Calculated properties

Task: estimate the r²SCAN result for dual cation-doped m-Hf0.5Zr0.5O2 (P21/c) with Al on 3.12% and Ga on 3.12% of cation sites and charge-compensating vacancies on 1.56% of O sites (zero pressure, one Hf15Zr15AlGaO63 SQS) (remark: not checked against measurements).
Answer: mean optical permittivity 4.61

Task: estimate the r²SCAN result for vacancy-compensated B-doped Pca2₁ ZrO2, B on 6.25% of cation sites and vacancies on 1.56% of O sites (zero pressure, one Zr30B2O63 SQS) (remark: not checked against measurements).
Answer: mean optical permittivity 4.87

Q: What does HSE06 give for Sc/Nb co-substituted Pca2₁ ZrO2 (Sc on 3.12% of cation sites, Nb on 3.12% of cation sites) (zero pressure, one Zr30ScNbO64 SQS) (remark: not checked against measurements)?
A: The mean optical permittivity is 4.71.

Task: estimate the r2SCAN+rVV10 result for Mg-doped tetragonal (P42/nmc) ZrO2 with Mg on 3.12% of cation sites and compensating vacancies on 1.56% of O sites (in-plane lattice fixed to the polar phase's (111) plane at +2% biaxial strain, most stable orientation of this phase, one Zr31MgO63 special quasirandom structure) (remark: not checked against measurements; the tetragonal cell is distorted, and is tetragonal only on average).
Answer: mean optical permittivity 4.98

Task: estimate the r²SCAN result for tetragonal ZrO2:Ge,Ti (P42/nmc, 3.12% Ge and 3.12% Ti relative to all cations) (zero pressure, one Zr30GeTiO64 SQS) (remark: not checked against measurements; the cell is held, and may deform if free).
Answer: mean optical permittivity 5.07

Q: What does HSE06 give for polar orthorhombic (Pca2_1) Hf0.5Zr0.5O2, Gd on 12.5% of cation sites, Ti on 6.25% of cation sites, compensating O vacancies on 3.12% of O sites (zero pressure, one Hf13Zr13Gd4Ti2O62 SQS) (remark: not checked against measurements; the polar phase is strongly distorted)?
A: The mean optical permittivity is 4.51.

Q: What does HSE06 give for dual cation-doped m-HfO2 (P21/c) with La on 6.25% and Gd on 6.25% of cation sites and charge-compensating vacancies on 3.12% of O sites (zero pressure, one Hf28La2Gd2O62 SQS) (remark: not checked against measurements)?
A: The mean optical permittivity is 4.21.

Task: estimate the PBEsol result for vacancy-compensated Be-doped Hf0.5Zr0.5O2 (monoclinic, P21/c) with 3.12% Be on cation sites and 1.56% vacancies on O sites (zero pressure, one Zr16Hf15BeO63 SQS) (remark: not checked against measurements).
Answer: mean optical permittivity 5.05

Task: estimate the LDA result for polar orthorhombic (Pca21) ZrO2 with Y on 3.12% of the cation sites and F on 1.56% of the anion sites (stress-free, one quasi-random Zr31YO63F cell) (remark: not checked against measurements).
Answer: mean optical permittivity 5.43

Q: What does r2SCAN+rVV10 give for tetragonal ZrO2 in P42/nmc with Ce on 12.5% of cation sites, dopants filling adjacent cation planes in sequence, normal to b of the polar phase (Zr28Ce4O64 supercell, zero stress) (remark: not checked against measurements)?
A: The mean optical permittivity is 5.35.

Q: What does PBEsol give for La/Nb co-substituted Pca2₁ HfO2 (La on 6.25% of cation sites, Nb on 6.25% of cation sites) (zero pressure, one Hf28La2Nb2O64 SQS) (remark: not checked against measurements)?
A: The mean optical permittivity is 5.27.

Task: estimate the r²SCAN result for tetragonal P42/nmc Hf0.5Zr0.5O2 with La substituting 3.12% of the cation sites and F substituting 1.56% of the anion sites (zero pressure, one Zr16Hf15LaO63F SQS) (remark: not checked against measurements).
Answer: mean optical permittivity 4.85

Q: What does LDA give for Sn-doped t-HfO2 (P42/nmc, 3.12% Sn on cation sites) (zero pressure, one Hf31SnO64 SQS) (remark: not checked against measurements)?
A: The mean optical permittivity is 5.22.

Task: estimate the LDA result for tetragonal (P42/nmc) HfO2 with Ce on 6.25% of the cation sites (clamped to the polar phase's (111) plane at -1% biaxial strain, in its own lowest orientation, one quasi-random Hf30Ce2O64 cell) (remark: not checked against measurements; the tetragonal cell is distorted, and is tetragonal only on average).
Answer: mean optical permittivity 5.09

Q: What does PBEsol give for polar orthorhombic (Pca21) Hf0.5Zr0.5O2 with B on 6.25% of the cation sites and compensating vacancies on 1.56% of the O sites (stress-free, one quasi-random Hf15Zr15B2O63 cell) (remark: not checked against measurements)?
A: The mean optical permittivity is 5.14.

Task: estimate the r2SCAN+rVV10 result for vacancy-compensated Pb-doped ZrO2 (monoclinic, P21/c) with 9.38% Pb on cation sites and 4.69% vacancies on O sites (zero pressure, one Zr29Pb3O61 SQS) (remark: not checked against measurements).
Answer: mean optical permittivity 5.12